Calculated properties

Compound & Case & Functional & Remark & log₁₀(A_f/s⁻¹) at 250 °C & Common logarithm of the forward-reaction rate coefficient in s⁻¹ at 250 °C \\
\hline
amorphous WO₃ with 4.1 OH/nm² (model of the native oxide on W) & reaction C2H5O* → C2H4 + O* + H* at a full inhibitor layer of ethanol (bound by EtOH + OH* → C2H5O* + H2O; 3.4 per nm²), slab cell with a surface area of 1.46 nm² & transition-state theory on r2SCAN+rVV10 & this method missed its lab check on layers' densities and losses; a lower path may exist; may be too low, as electrons probably enter the slab's coarsely sampled conduction band; one patch of a glass that a learned potential made; with estimated vibrations & 13.3 & -2.6 \\
Cu(111) (clean surface) & reaction C2H5S* → C2H5* + S* at a full inhibitor layer of ethanethiol (bound by EtSH → C2H5S* + ½ H2; 6.1 per nm²), slab cell with a surface area of 1.48 nm² & transition-state theory on r2SCAN+rVV10 & this method missed its lab check on layers' densities and losses; a higher saddle may lie on the way; a surface atom is also pulled from its site & 13.3 & 0.9 \\
a-Al₂O₃ with a surface OH coverage of 7.2 per nm² & reaction C8H17S* → C8H16 + SH* at a full inhibitor layer of 1-octanethiol (bound by OctSH + OH* → C8H17S* + H2O; 4.5 per nm²), slab cell with a surface area of 1.11 nm² & transition-state theory on r2SCAN+rVV10 & this method missed its lab check on layers' densities and losses; one patch of a glass that a learned potential made; the slab has a lower form; with estimated vibrations & 13.7 & -7.1 \\